DFT results

[r2SCAN] Nd3AgSiS7 (#173): shear modulus = 36.5 GPa, Young's modulus of elasticity = 93.7 GPa, Poisson ratio = 0.28, theoretical density = 4.95 g/cm3, bulk modulus under hydrostatic loading = 71.3 GPa, AU = 0.03
[r2SCAN] blödite-type Na2Cd(SO4)2·4H2O: shear modulus = 18.3 GPa, Young's modulus of elasticity = 46.8 GPa, Poisson ratio = 0.28, theoretical density = 2.72 g/cm3, bulk modulus under hydrostatic loading = 35.1 GPa, AU = 0.25
[r2SCAN] Pt4SeS3 (#115): shear modulus = 32.5 GPa, Young's modulus of elasticity = 90.3 GPa, Poisson ratio = 0.39, theoretical density = 10.2 g/cm3, bulk modulus under hydrostatic loading = 128 GPa, AU = 3.2
[r2SCAN] Hf4NbRu5 (#123): shear modulus = 96.1 GPa, Young's modulus of elasticity = 251 GPa, Poisson ratio = 0.31, theoretical density = 13.1 g/cm3, bulk modulus under hydrostatic loading = 216 GPa, AU = 0.14
[r2SCAN] Ba2Au3Sn4Sb (#115): shear modulus = 20.0 GPa, Young's modulus of elasticity = 53.8 GPa, Poisson ratio = 0.35, theoretical density = 8.76 g/cm3, bulk modulus under hydrostatic loading = 58.3 GPa, AU = 0.24
[r2SCAN] Ca3Zn2Ge2 (#12): shear modulus = 31.4 GPa, Young's modulus of elasticity = 77.2 GPa, Poisson ratio = 0.23, theoretical density = 4.04 g/cm3, bulk modulus under hydrostatic loading = 45.0 GPa, AU = 0.78
[r2SCAN] MgPd4Pt2 (#12): shear modulus = 63.1 GPa, Young's modulus of elasticity = 170 GPa, Poisson ratio = 0.35, theoretical density = 13.2 g/cm3, bulk modulus under hydrostatic loading = 183 GPa, AU = 0.99
[r²SCAN+rVV10] Ba3Ta2S8 (R-3m): shear modulus = 17.3 GPa, Young's modulus of elasticity = 45.8 GPa, Poisson ratio = 0.32, theoretical density = 4.73 g/cm3, bulk modulus under hydrostatic loading = 41.8 GPa, AU = 0.47
[r2SCAN] Ca2Ru2Rh3B4 (Fmmm): shear modulus = 77.1 GPa, Young's modulus of elasticity = 200 GPa, Poisson ratio = 0.30, theoretical density = 6.97 g/cm3, bulk modulus under hydrostatic loading = 162 GPa, AU = 0.37
[r2SCAN] Ti2GaAl (P4/mmm): shear modulus = 79.1 GPa, Young's modulus of elasticity = 196 GPa, Poisson ratio = 0.24, theoretical density = 5.07 g/cm3, bulk modulus under hydrostatic loading = 125 GPa, AU = 0.70
[r2SCAN] TiCoPdCu (#99): shear modulus = 68.4 GPa, Young's modulus of elasticity = 181 GPa, Poisson ratio = 0.32, theoretical density = 8.68 g/cm3, bulk modulus under hydrostatic loading = 167 GPa, AU = 1.7
[r2SCAN] YTiGe (P4/nmm): shear modulus = 60.6 GPa, Young's modulus of elasticity = 149 GPa, Poisson ratio = 0.23, theoretical density = 5.50 g/cm3, bulk modulus under hydrostatic loading = 91.5 GPa, AU = 0.56
[r2SCAN] FeSeS (#31): shear modulus = 116 GPa, Young's modulus of elasticity = 271 GPa, Poisson ratio = 0.17, theoretical density = 6.18 g/cm3, bulk modulus under hydrostatic loading = 138 GPa, AU = 0.22
[r²SCAN+rVV10] Zr3AsTe3 (#11): shear modulus = 40.0 GPa, Young's modulus of elasticity = 98.6 GPa, Poisson ratio = 0.23, theoretical density = 6.69 g/cm3, bulk modulus under hydrostatic loading = 61.2 GPa, AU = 0.68
[r²SCAN+rVV10] CH8CuN2O5P2 (#15): shear modulus = 10.3 GPa, Young's modulus of elasticity = 26.9 GPa, Poisson ratio = 0.31, theoretical density = 2.38 g/cm3, bulk modulus under hydrostatic loading = 19.3 GPa, AU = 4.4
[r2SCAN] NbRu3 (#194): shear modulus = 92.4 GPa, Young's modulus of elasticity = 250 GPa, Poisson ratio = 0.35, theoretical density = 11.3 g/cm3, bulk modulus under hydrostatic loading = 286 GPa, AU = 0.43
[r2SCAN] La5Sn3O (#140): shear modulus = 30.9 GPa, Young's modulus of elasticity = 76.7 GPa, Poisson ratio = 0.24, theoretical density = 6.38 g/cm3, bulk modulus under hydrostatic loading = 49.1 GPa, AU = 0.32
[r²SCAN+rVV10] Sr2NiCuSb2 (#187): shear modulus = 33.5 GPa, Young's modulus of elasticity = 84.8 GPa, Poisson ratio = 0.26, theoretical density = 5.91 g/cm3, bulk modulus under hydrostatic loading = 57.4 GPa, AU = 0.18
[r²SCAN+rVV10] C10H14CrN2NaO8 (#15): shear modulus = 11.8 GPa, Young's modulus of elasticity = 30.0 GPa, Poisson ratio = 0.27, theoretical density = 1.95 g/cm3, bulk modulus under hydrostatic loading = 20.4 GPa, AU = 0.82
[r2SCAN] PdV3S6 (#2): shear modulus = 34.3 GPa, Young's modulus of elasticity = 87.6 GPa, Poisson ratio = 0.28, theoretical density = 4.33 g/cm3, bulk modulus under hydrostatic loading = 62.1 GPa, AU = 1.2
[r2SCAN] PrEr3S6 (#11): shear modulus = 38.5 GPa, Young's modulus of elasticity = 99.5 GPa, Poisson ratio = 0.29, theoretical density = 5.95 g/cm3, bulk modulus under hydrostatic loading = 79.1 GPa, AU = 0.22
[r2SCAN] HfAuGa (#216): shear modulus = 57.8 GPa, Young's modulus of elasticity = 152 GPa, Poisson ratio = 0.31, theoretical density = 12.3 g/cm3, bulk modulus under hydrostatic loading = 137 GPa, AU = 0.62
[r2SCAN] Li3Pb (Fm-3m): shear modulus = 17.3 GPa, Young's modulus of elasticity = 42.8 GPa, Poisson ratio = 0.24, theoretical density = 5.12 g/cm3, bulk modulus under hydrostatic loading = 27.4 GPa, AU = 4.6; vs measured: density 5.06 g/cm³ (β-Li3Bi type, X-ray density, X-ray diffraction)
[r2SCAN] CoRuGaAl (#216): shear modulus = 112 GPa, Young's modulus of elasticity = 280 GPa, Poisson ratio = 0.25, theoretical density = 8.50 g/cm3, bulk modulus under hydrostatic loading = 186 GPa, AU = 0.10
[r2SCAN] Ta3Nb4Ni6 (#166): shear modulus = 99.3 GPa, Young's modulus of elasticity = 259 GPa, Poisson ratio = 0.30, theoretical density = 11.3 g/cm3, bulk modulus under hydrostatic loading = 220 GPa, AU = 0.11
[r2SCAN] Zr5Sb3Se (P63/mcm): shear modulus = 50.7 GPa, Young's modulus of elasticity = 133 GPa, Poisson ratio = 0.31, theoretical density = 7.71 g/cm3, bulk modulus under hydrostatic loading = 117 GPa, AU = 0.11
[r2SCAN] Au2CuGa (#225): shear modulus = 16.1 GPa, Young's modulus of elasticity = 46.6 GPa, Poisson ratio = 0.45, theoretical density = 14.2 g/cm3, bulk modulus under hydrostatic loading = 143 GPa, AU = 37
[r2SCAN] Hf2AgN (#63): shear modulus = 76.5 GPa, Young's modulus of elasticity = 198 GPa, Poisson ratio = 0.29, theoretical density = 12.7 g/cm3, bulk modulus under hydrostatic loading = 158 GPa, AU = 1.4
[r2SCAN] lanthanum oxyselenide (#194): shear modulus = 47.9 GPa, Young's modulus of elasticity = 124 GPa, Poisson ratio = 0.29, theoretical density = 6.17 g/cm3, bulk modulus under hydrostatic loading = 97.6 GPa, AU = 0.10
[r2SCAN] ZrNb3Co8 (P3m1): shear modulus = 58.1 GPa, Young's modulus of elasticity = 158 GPa, Poisson ratio = 0.36, theoretical density = 8.79 g/cm3, bulk modulus under hydrostatic loading = 192 GPa, AU = 0.19
[r2SCAN] Fe2Co2Al (#166): shear modulus = 106 GPa, Young's modulus of elasticity = 266 GPa, Poisson ratio = 0.25, theoretical density = 7.34 g/cm3, bulk modulus under hydrostatic loading = 175 GPa, AU = 0.94
[r2SCAN] AgAuSe2 (#12): shear modulus = 11.4 GPa, Young's modulus of elasticity = 30.8 GPa, Poisson ratio = 0.35, theoretical density = 8.28 g/cm3, bulk modulus under hydrostatic loading = 26.8 GPa, AU = 8.8